Computed values

Task: estimate the r2SCAN result for an In atom (neighbours O at 2.11, 2.11 and 2.14 Å; nearest metal Zn at 3.33 Å; 2.36 Å from the defect) with the most spin in its sphere at an O vacancy (charge +1; the missing O was bonded to 1 In, 1 Ga and 2 Zn; nearest metals Zn at 2.1 Å, Ga at 2.2 Å, In at 2.4 Å, Zn at 2.9 Å and Zn at 2.9 Å) in a-InGaZnO4 at a low density of 4.75 g/cm³ (remark: not checked against measurements; a learned potential made the glass; this method's Ga and In couplings were 30 to 70% too small in two measured radicals; the isotropic part lacks core polarization; this form is never the stable one in HSE06).
Answer: isotropic hyperfine parameter a for In-115 6658 MHz, weakest principal hyperfine coupling to the indium-115 nucleus 6564 MHz, intermediate-magnitude principal value of the ¹¹⁵In hyperfine tensor 6567 MHz and principal value of A(¹¹⁵In) with the largest magnitude 6843 MHz